Simulation summary

According to LDA, perovskite SrTiO3 with 3 Ba for Sr in 4 formula units (lowest arrangement found, (111) film at -2% biaxial strain, space group Pm, pseudocubic axes a ≤ b ≤ c) (remark: not checked against measurements; for one orientation of the dopants) has a lattice constant a of 3.886 Å, a lattice constant b of 3.888 Å, a lattice constant c of 3.888 Å, a volume per formula unit of 58.69 Å³, a mean bond angle at the anions that join octahedra of 177.2 degrees and a largest deviation of a cell angle from 90° of 1.2 degrees.
At the r²SCAN level, wz-AlN:Zn,Zr with 16.7% Zn and 16.7% Zr as percentages of all cation sites ((0001) film at -2% biaxial strain, one quasi-random Al32Zn8Zr8N48 cell) (remark: not checked against measurements) shows a lattice constant a of 3.161 Å and a lattice constant c of 5.159 Å.
At the r2SCAN+rVV10 level, Hf0.5Zr0.5O2:Tb (Pca2₁, 12.5% cation-site substitution, 3.12% of O sites vacant for charge balance) (stress-free, one quasi-random Hf14Zr14Tb4O62 cell) (remark: not checked against measurements) shows a lattice constant a of 5.263 Å, a lattice constant b of 5.084 Å and a lattice constant c of 5.133 Å.
According to HSE06, wz-ZnO:Li,Al with 25% Li and 25% Al as percentages of all cation sites (stress-free, one quasi-random Zn24Li12Al12O48 cell) (remark: not checked against measurements) has a lattice constant a of 3.179 Å and a lattice constant c of 5.055 Å.
At the r2SCAN+rVV10 level, wz-AlN with a cation-site La concentration of 16.7% ((0001) film at +1% biaxial strain, one quasi-random Al40La8N48 cell) (remark: not checked against measurements) shows a lattice constant a of 3.278 Å and a lattice constant c of 5.156 Å.
According to r2SCAN+rVV10, a periodic (100) heterostructure of rutile-structured TiO2 and GeO2 (3 and 3 cation planes in turn, stress-free, space group P2/m, the ideal rutile cell's axes) (remark: not checked against measurements) has a lattice constant a of 4.510 Å, a lattice constant b of 4.487 Å, a lattice constant c of 2.909 Å, a volume per formula unit of 29.44 Å³ and a largest deviation of a cell angle from 90° of 0.1 degrees.
According to r²SCAN, ZrO2 (polar orthorhombic, No. 29) doped with Y on 3.12% of cation sites and F on 1.56% of anion sites (stress-free, one quasi-random Zr31YO63F cell) (remark: not checked against measurements) has a lattice constant a of 5.294 Å, a lattice constant b of 5.081 Å and a lattice constant c of 5.110 Å.
At the r2SCAN+rVV10 level, SrTiO3 perovskite with 1 Sr on Ti sites and 1 oxygen vacancy per 8 f.u. (lowest arrangement found, stress-free, space group P1, pseudocubic axes a ≤ b ≤ c) (remark: not checked against measurements) shows a lattice constant a of 3.892 Å, a lattice constant b of 3.948 Å, a lattice constant c of 4.021 Å, a volume per formula unit of 61.79 Å³, a mean bond angle at the anions that join octahedra of 163.6 degrees and a largest deviation of a cell angle from 90° of 0.3 degrees.
According to LDA, (La, Al) co-doped Ruddlesden-Popper Sr3Ti2O7 (1 La on Sr sites and 1 Al on Ti sites per 2 formula units) (lowest arrangement found, stress-free, space group Pm, the ideal Ruddlesden-Popper cell's axes a ≤ b) (remark: not checked against measurements; its symmetry isn't settled) has a lattice constant a of 3.818 Å, a lattice constant b of 3.818 Å, a lattice constant c of 19.972 Å, a volume per formula unit of 145.59 Å³, a mean bond angle at the anions that join octahedra of 179.1 degrees and a largest deviation of a cell angle from 90° of 0.1 degrees.
According to r²SCAN, Pd5CdP (P4/mmm) has a lattice constant a of 3.937 Å and a lattice constant c of 6.993 Å.
According to PBEsol, rutile TiO2 with 2 Al for Ti and 1 O vacancy in 16 formula units (lowest arrangement found, (110) film clamped to the lattice of RuO2, space group Cm, the ideal rutile cell's axes a ≤ b) (remark: not checked against measurements; the rutile cell can't hold a distortion that may lower it; for one orientation of the dopants) has a lattice constant a of 4.486 Å, a lattice constant b of 4.486 Å, a lattice constant c of 3.094 Å, a volume per formula unit of 31.12 Å³ and a largest deviation of a cell angle from 90° of 1.6 degrees.
According to r2SCAN+rVV10, AlN in the flat-layer P6_3/mmc-type hexagonal structure (planarity imposed), with Ca on 8.33% and Si on 8.33% of cation sites (stress-free, one quasi-random Al40Ca4Si4N48 cell) (remark: not checked against measurements) has a lattice constant a of 3.340 Å and a lattice constant c of 4.181 Å.
According to LDA, rock salt GaN with Zn on 25% of the cation sites and Si on 25% of the cation sites (stress-free, one quasi-random Ga24Zn12Si12N48 cell) (remark: not checked against measurements) has a lattice constant a of 4.146 Å.
According to PBEsol, a Ruddlesden-Popper Sr2TiO4 supercell (4 f.u.) in which Ba replaces 1 of the Sr atoms (stress-free, space group P4mm, the ideal Ruddlesden-Popper cell's axes a ≤ b) (remark: not checked against measurements) has a lattice constant a of 3.887 Å, a lattice constant b of 3.887 Å, a lattice constant c of 12.593 Å, a volume per formula unit of 95.13 Å³ and a mean bond angle at the anions that join octahedra of 179.2 degrees.
At the LDA level, wz-AlN:Mg,Si with 8.33% Mg and 8.33% Si as percentages of all cation sites ((0001) film at -3% biaxial strain, one quasi-random Al40Mg4Si4N48 cell) (remark: not checked against measurements) shows a lattice constant a of 3.001 Å and a lattice constant c of 5.041 Å.
According to r2SCAN+rVV10, wurtzite AlN with La on 8.33% of the cation sites ((0001) film at +2% biaxial strain, one quasi-random Al44La4N48 cell) (remark: not checked against measurements) has a lattice constant a of 3.243 Å and a lattice constant c of 5.007 Å.
According to HSE06, HfO2:Pb (Pca2₁, 9.38% cation-site substitution, 4.69% of O sites vacant for charge balance) (stress-free, one quasi-random Hf29Pb3O61 cell) (remark: not checked against measurements) has a lattice constant a of 5.306 Å, a lattice constant b of 5.036 Å and a lattice constant c of 5.130 Å.
At the HSE06 level, the polar Pca2₁ phase of ZrO2 with 12.5 cat.% Y and compensating vacancies on 3.12% of O sites, the Y filling adjacent cation planes perpendicular to b in turn (stress-free, Zr28Y4O62 cell) (remark: not checked against measurements; the polar phase is strongly distorted) shows a lattice constant a of 5.251 Å, a lattice constant b of 5.119 Å and a lattice constant c of 5.121 Å.
According to r2SCAN+rVV10, ZrO2:Dy (Pca2₁, 12.5% cation-site substitution, 3.12% of O sites vacant for charge balance) (stress-free, one quasi-random Zr28Dy4O62 cell) (remark: not checked against measurements; a more distorted form of the stress-free polar phase is lower) has a lattice constant a of 5.287 Å, a lattice constant b of 5.104 Å and a lattice constant c of 5.156 Å.
According to HSE06, ZrO2:In (Pca2₁, 12.5% cation-site substitution, 3.12% of O sites vacant for charge balance) (stress-free, one quasi-random Zr28In4O62 cell) (remark: not checked against measurements) has a lattice constant a of 5.269 Å, a lattice constant b of 5.077 Å and a lattice constant c of 5.108 Å.
According to r2SCAN+rVV10, the 180° domain wall on the (10-10) plane in wurtzite Zn0.750Mg0.250O (the zigzag inversion boundary IDB*, one random arrangement of 216 sites) has a lattice constant a (of a single domain) of 3.235 Å and a lattice constant c (of a single domain) of 5.170 Å.
At the RPBE level, Pd3In (Pm-3m, #221) shows a lattice constant a of 4.077 Å.
According to r2SCAN+rVV10, zinc blende Al0.75Sc0.25N doped with 16.7% Ga on the cation sites (stress-free, one quasi-random Al28Sc12Ga8N48 cell) has a lattice constant a of 4.510 Å.
According to r²SCAN, wz-AlN with a cation-site Sc concentration of 8.33% ((0001) film at +1% biaxial strain, one quasi-random Al44Sc4N48 cell) (remark: not checked against measurements) has a lattice constant a of 3.177 Å and a lattice constant c of 4.959 Å.
According to PBEsol, the Ruddlesden-Popper form of Ca2ZrO4 ((001) film at -2% biaxial strain, space group Pbca, the ideal Ruddlesden-Popper cell's axes a ≤ b) (remark: not checked against measurements) has a lattice constant a of 3.961 Å, a lattice constant b of 3.961 Å, a lattice constant c of 12.001 Å, a volume per formula unit of 94.16 Å³ and a mean bond angle at the anions that join octahedra of 145.0 degrees.
According to PBEsol, wz-ZnO with a cation-site Be concentration of 41.7% (stress-free, one quasi-random Zn28Be20O48 cell) (remark: not checked against measurements) has a lattice constant a of 3.001 Å and a lattice constant c of 4.870 Å.
At the r²SCAN level, polar orthorhombic (Pca21) Hf0.5Zr0.5O2 with Y on 6.25% of the cation sites, Ge on 3.12% of the cation sites and compensating vacancies on 1.56% of the O sites (stress-free, one quasi-random Zr15Hf14Y2GeO63 cell) (remark: not checked against measurements) shows a lattice constant a of 5.272 Å, a lattice constant b of 5.069 Å and a lattice constant c of 5.102 Å.
According to HSE06, polar orthorhombic (Pca21) ZrO2 with Si on 6.25% of the cation sites, with the dopants filling adjacent cation planes in turn, normal to the polar phase's c axis (stress-free, Zr30Si2O64 cell) (remark: not checked against measurements) has a lattice constant a of 5.315 Å, a lattice constant b of 5.033 Å and a lattice constant c of 5.067 Å.
According to r²SCAN, ZrO2 (polar orthorhombic, No. 29) doped with Al on 6.25% of cation sites and F on 3.12% of anion sites (stress-free, one quasi-random Zr30Al2O62F2 cell) (remark: not checked against measurements) has a lattice constant a of 5.299 Å, a lattice constant b of 5.053 Å and a lattice constant c of 5.085 Å.
According to LDA, anatase TiO2 with 2 Ga for Ti and 1 O vacancy in 8 formula units (lowest arrangement found, stress-free, space group C2/m, the ideal anatase cell's axes a ≤ b) (remark: not checked against measurements; the anatase cell is probably only metastable) has a lattice constant a of 3.574 Å, a lattice constant b of 3.809 Å, a lattice constant c of 10.017 Å, a volume per formula unit of 33.95 Å³ and a largest deviation of a cell angle from 90° of 5.1 degrees.
At the r2SCAN+rVV10 level, AlN in the flat-layer P6_3/mmc-type hexagonal structure (planarity imposed), with Mg on 25% and Ta on 12.5% of cation sites (clamped to the wurtzite phase's (0001) plane at +2% biaxial strain, one quasi-random Al30Mg12Ta6N48 cell) (remark: not checked against measurements) shows a lattice constant a of 3.282 Å and a lattice constant c of 4.371 Å.
According to r2SCAN+rVV10, polar orthorhombic (Pca21) Hf0.5Zr0.5O2 with Gd on 6.25% of the cation sites, Ge on 3.12% of the cation sites and compensating vacancies on 1.56% of the O sites (stress-free, one quasi-random Zr15Hf14Gd2GeO63 cell) (remark: not checked against measurements) has a lattice constant a of 5.258 Å, a lattice constant b of 5.064 Å and a lattice constant c of 5.094 Å.